{"formula": "ordered Zn1.5Hg0.5WO4", "sg": "P1, No. 1", "case": "+1.2% uniaxial strain along [001]", "xc": "mBEEF", "theoretical band gap [eV]": 1.52}